Computed values

hexagonal Co₅Ni (10-10) (P-62m, hexagonal) (11.1 Å thick film) was studied in BEEF-vdW, where its density of states within about 0.2 eV of the Fermi level equals 1.010 states/eV per atom, its spin polarisation near the Fermi level equals -72.08 % and its largest spin moment on one atom equals 1.899 μB.
A (311) film of YbAl3 (about 8 Å thick) was studied in HSE06 hybrid DFT, where its density of states within about 0.2 eV of the Fermi level equals 0.378 states/eV per atom.